crystal & symmetry & functional & ordinary refractive index at 589 nm & real part of the refractive index for E ∥ c at 589 nm \\
\hline
ordered Ba₀.₅Sr₀.₅AgSeF & P4mm & r²SCAN shifted to the HSE06 gap & 2.57 & 2.41 \\